WC gives monoclinic Sc4AsTe2Se2 (C2/m) (remark: doubtful: it includes the strain energy of another functional's geometry) an energy of mixing from Sc4AsSe4 and Sc4AsTe4 in the I4/m structure of 20.97 meV/atom.